Crystal, Symmetry, Functional, Result
RbSr2Cr2F11, "I4/mmm, no. 139", r²SCAN+U, electron effective mass in the ab plane 7.4 m₀; electron effective mass along [001] 2.8 m₀
RbPbVS4, "P2_1/m, no. 11", r²SCAN+rVV10, effective mass mn* for electrons 3° away from the a axis 1.9 m₀; electron mass parallel to the b-axis 2.7 m₀; electron effective mass along a direction 3° from the reciprocal axis c* 39 m₀
Sr2(CN2)Cl2, "C2/m, no. 12", r2SCAN meta-GGA, electron mass parallel to the b-axis 0.43 m₀; effective electron mass at 21° to the a* axis 0.50 m₀; conduction-band effective mass at 21° from the c axis 0.63 m₀
NaLiMn(CO3)(PO4), "P2_1, no. 4", r²SCAN+U, electron mass parallel to the b-axis 0.51 m₀; electron effective mass along [001] 17 m₀; effective electron mass along a* 43 m₀
CsRbTlF3, "P2_1/m, no. 11", r2SCAN meta-GGA, me* (⊥ ab) 0.58 m₀; electron mass parallel to the b-axis 0.94 m₀; electron effective mass along the a axis 1.1 m₀
TlPO4·H2O, "P-1, no. 2", r2SCAN meta-GGA, electron mass 19° off the [01−1] direction 0.45 m₀; electron mass 5° off the [1−1−1] direction 0.60 m₀; electron mass 23° off the [111] direction 0.64 m₀
Ag3NbSe2S2, "Cmm2, no. 35", r²SCAN+rVV10, electron effective mass along the a axis 1.3 m₀; electron mass parallel to the b-axis 1.4 m₀; electron effective mass along [001] 1.5 m₀
Cs2PdH2, Pnnm, r²SCAN+rVV10, electron mass parallel to the b-axis 0.59 m₀; electron effective mass along [001] 0.63 m₀; electron effective mass along the a axis 0.64 m₀
C9H8Br2O, "P2_1/c, no. 14", r²SCAN+rVV10, electron mass parallel to the b-axis 3.1 m₀; conduction-band effective mass at 3° from the c axis 5.0 m₀; effective electron mass at 3° to the a* axis 45 m₀
NaCa2GaCl6, "R3, no. 146", r²SCAN+rVV10, electron effective mass in the ab plane 1.2 m₀; electron effective mass along [001] 0.94 m₀
OsHCl6, "P-1, no. 2", r²SCAN+rVV10, conduction-band effective mass at 4° from the c axis 2.6 m₀; conduction-band effective mass at 8° to the b direction 7.0 m₀; effective electron mass at 6° to the a* axis 17 m₀
Y3MnGaS7, "P6_3, no. 173", r2SCAN meta-GGA, electron effective mass in the ab plane 3.5 m₀; electron effective mass along [001] 1.2 m₀
ScI2Cl, "C2/m, no. 12", r²SCAN+rVV10, electron mass parallel to the b-axis 2.5 m₀; effective mass mn* for electrons 15° away from the a axis 3.3 m₀; electron effective mass along a direction 15° from the reciprocal axis c* 6.7 m₀
KEu2Si4O10F, "P2_1/c, no. 14", r2SCAN meta-GGA, effective mass mn* for electrons 17° away from the a axis 0.71 m₀; electron effective mass along a direction 17° from the reciprocal axis c* 0.72 m₀; electron mass parallel to the b-axis 0.75 m₀
CsMoF5, "C2/c, no. 15", r²SCAN+U, electron effective mass along the a axis 13 m₀; electron mass parallel to the b-axis 14 m₀
Ba3AlAs3, Cmce, r²SCAN+rVV10, electron effective mass along [001] 0.47 m₀; electron effective mass along the a axis 0.94 m₀; electron mass parallel to the b-axis 0.99 m₀